r2SCAN+rVV10 run on amorphous TiSi2O6, reaction Si-O + NH3 → Si-NH2 + H-O of one molecule with one Si-O bond, at one 1.66 Å bond picked for a low transition state, with the attacked Si bonded to 4 O, and the leaving O to 1 Si and 1 Ti at an angle of 142° to the bond, with the molecule beside it, before it reacts (remark: a learned potential made the glass; other bonds change too) finished: distance from the attacked Si to the leaving O = 1.88 Å, distance from the attacked Si to the molecule's N = 1.88 Å, distance from the molecule's N to the transferred H = 1.03 Å, distance from the leaving O to the transferred H = 2.07 Å
r2SCAN+rVV10 run on amorphous SiOCN with 11% H (modelled as Si40O40N18C10H14), reaction Si-O + CH3OH → Si-OCH3 + H-O of one molecule with one Si-O bond, at one 1.6 Å bond picked as typical, with the attacked Si bonded to 3 O and 1 C, and the leaving O to 2 Si at an angle of 120° to the bond, in the product (remark: the glass is a bond-switching model; other bonds change too; the attacked bond doesn't fully break) finished: distance from the attacked Si to the leaving O = 1.77 Å, distance from the attacked Si to the molecule's O = 1.74 Å, distance from the molecule's O to the transferred H = 3.27 Å, distance from the leaving O to the transferred H = 0.98 Å
r2SCAN+rVV10 run on a-SiOₓ (x = 1.5, Si₄₄O₆₆ model), reaction Si-O + NH3 → Si-NH2 + H-O of one molecule with one Si-O bond, at one 1.64 Å bond picked for a low transition state, with the attacked Si bonded to 3 O and 1 Si, and the leaving O to 2 Si at an angle of 141° to the bond, in the product (remark: the glass is a bond-switching model) finished: distance from the attacked Si to the leaving O = 2.69 Å, distance from the attacked Si to the molecule's N = 1.75 Å, distance from the molecule's N to the transferred H = 1.59 Å, distance from the leaving O to the transferred H = 1.02 Å
r2SCAN+rVV10 run on amorphous phase of Y₂Si₂O₇, reaction Si-O + HF → Si-F + H-O of one molecule with one Si-O bond, at one 1.64 Å bond picked as typical, with the attacked Si bonded to 4 O, and the leaving O to 2 Si at an angle of 134° to the bond, in the product (remark: a learned potential made the glass) finished: distance from the attacked Si to the leaving O = 3.06 Å, distance from the attacked Si to the molecule's F = 1.61 Å, distance from the molecule's F to the transferred H = 2.29 Å, distance from the leaving O to the transferred H = 0.98 Å